Simulation summary

According to PBEsol+DMFT, TaFeCoGa [F-43m] has a max. long-lived d moment (PM state) of 0.556 Bohr magnetons, a maximum equal-time d-shell moment of 1.737 Bohr magnetons and a quasiparticle mass enhancement 1/Z of 1.827. According to DFT-PBEsol, an aluminum dopant on a vanadium site in zircon-type lanthanum orthovanadate (1-in-8 replacement) has a substitution energy of 4.87 eV. At the DFT-PBEsol level, CrRu3 [P-6m2] shows a mean density of states in a window of roughly ±0.2 eV centred on E_F of 0.962 states/eV per atom and a Fermi-surface average of v_F of 4.425 10⁵ m/s. At the BEEF-vdW level, orthorhombic FeCoNi₃ (110) [Cmcm, #63] (13.8-Å-thick slab) shows a calculated VBM–CBM gap of 0.00 eV. According to DFT-r2SCAN, a manganese dopant on a vanadium site in inverse trirutile WV₂O₆ (1-in-8 replacement) has a unit-cell parameter a of 4.618 Å, a unit cell dimension c of 8.891 Å, a mean distance between the dopant and its 6 nearest neighbours of 2.053 Å and a volume change per atom of 0.136 %. According to DFT-HSE06, a neutral palladium vacancy defect (site 3 of 4) in tetragonal Hf₂MnPd₉ [P4/mmm, #123] (supercell size: 24 atoms) has a mean density of states in a window of roughly ±0.4 eV centred on E_F of 0.225 states/eV per atom, a spin polarization P close to the Fermi level of 0.18 %, a total magnetic moment per cell of 9.271 Bohr magnetons and a largest atomic spin magnetic moment of 4.551 Bohr magnetons. According to optPBE-vdW, orthorhombic CsK₂Cl₃ (010) [Immm, #71] (13.1-Å-thick slab) has an ionization potential (IP) of 6.14 eV. According to DFT-r2SCAN, orthorhombic Hf₃Co₃Ga [Cmcm, #63] has a unit-cell parameter a of 3.952 Å, a b-axis length of 9.082 Å and a unit cell dimension c of 12.06 Å.